Simulation summary

| crystal | symmetry | system | theory | remark | result |
|---|---|---|---|---|---|
| AuPdSn | P4/nmm | on the lattice of AuInSn | HSE06 | doubtful: a control may not isolate what it is meant to, or may not be quite as described | density of states within about 0.2 eV of the Fermi level 0.477 states/eV per atom |
| tetragonal GdTeSe2O | P4/nmm, tetragonal | +3.6% shear, axes [100] and [001] | HSE06 | - | density of states within about 0.2 eV of the Fermi level 0.113 states/eV per atom; spin polarisation near the Fermi level 0.20 %; largest spin moment on one atom 6.943 μB; energy relative to the unstrained cell 1.729 meV/atom; shear stress 0.659 GPa |
| tetragonal barium zinc aluminum silicide BaZnAlSi2 | I-4m2, tetragonal | - | HSE06 | - | density of states within about 0.2 eV of the Fermi level 0.327 states/eV per atom |
| Cu3AuInSn | P3m1 | - | LDA | - | density of states within about 0.2 eV of the Fermi level 0.336 states/eV per atom |
| orthorhombic intermetallic Mo2Rh | Cmme, orthorhombic | - | HSE06 | - | density of states within about 0.2 eV of the Fermi level 0.493 states/eV per atom |
| χ-WCo3 | - | - | optB88-vdW | - | density of states within about 0.2 eV of the Fermi level 0.735 states/eV per atom; spin polarisation near the Fermi level -8.87 %; largest spin moment on one atom 0.353 μB |
| tetragonal intermetallic Sc2RuPd | P4/mmm, tetragonal | - | optB88-vdW | - | density of states within about 0.2 eV of the Fermi level 0.331 states/eV per atom; mean Fermi velocity 4.746 10⁵ m/s |
| monoclinic Pt3TeS5 | Cm, monoclinic | under uniaxial strain of +3% in the [010] direction, other dimensions fixed | rev-vdW-DF2 | - | density of states within about 0.2 eV of the Fermi level 0.114 states/eV per atom |
| tetragonal intermetallic MoMnFeAl | P4mm, tetragonal | - | LDA | - | density of states within about 0.2 eV of the Fermi level 0.448 states/eV per atom; mean Fermi velocity 2.626 10⁵ m/s |
| orthorhombic GaAlNAs | P2221, orthorhombic | (010) in-plane biaxial strain of +2% | rSCAN | doubtful: the average over energy may be far from the value at the Fermi level itself, and can even change the other way | density of states within about 0.2 eV of the Fermi level 0.128 states/eV per atom |
| rhombohedral intermetallic Nb2V3Fe | R-3m, rhombohedral | (0001) in-plane biaxial strain of +3% | PBEsol | - | density of states within about 0.2 eV of the Fermi level 0.897 states/eV per atom; energy relative to the unstrained cell 19.18 meV/atom; mean in-plane stress, positive in tension 6.923 GPa |
| PtPd2 | P-3m1 | +2% biaxial strain in the (0001) plane | HSE12s | - | density of states within about 0.2 eV of the Fermi level 1.142 states/eV per atom; mean Fermi velocity 4.095 10⁵ m/s; energy relative to the unstrained cell 8.191 meV/atom; mean in-plane stress, positive in tension 4.475 GPa |
| Te | Pm-3m | at 4.5 GPa | LDA | - | density of states within about 0.2 eV of the Fermi level 0.511 states/eV per atom; mean Fermi velocity 16.73 10⁵ m/s; Drude plasma energy (mean over directions) 11.42 eV; resistivity times mean free path, ρλ (mean over directions) 6.346 10⁻¹⁶ Ω m² |
| cubic intermetallic Mo6IrAl | Pm-3, cubic | - | OFR2 | doubtful | density of states within about 0.2 eV of the Fermi level 1.047 states/eV per atom |
| rhombohedral intermetallic La2MnSn | R3m, rhombohedral | - | r2SCAN | not the ground state | density of states within about 0.2 eV of the Fermi level 0.972 states/eV per atom; mean Fermi velocity 2.464 10⁵ m/s; spin polarisation near the Fermi level -55.15 %; largest spin moment on one atom 4.073 μB |
| cubic erbium indium oxide Er3InO | Pm-3m, cubic | - | mBEEF | - | density of states within about 0.2 eV of the Fermi level 1.467 states/eV per atom; spin polarisation near the Fermi level -81.04 %; largest spin moment on one atom 2.344 μB |